Calculated properties

| Crystal | Symmetry | Functional | Δ_SO (r2SCAN+SOC) [eV] | VB-edge spin splitting Δ_v from r2SCAN [meV] | Linear-in-k spin-splitting parameter of the valence band edge from r²SCAN [eV Å] | Rashba character of the spin texture around the valence band maximum in r²SCAN [%] | r²SCAN VB-edge uniaxial spin fraction [%] |
|---|---|---|---|---|---|---|---|
| AgMg2AlTe4 | I-42m | r2SCAN with spin-orbit coupling | 0.659 | 15 | 0.26 | 0.00 | 50 |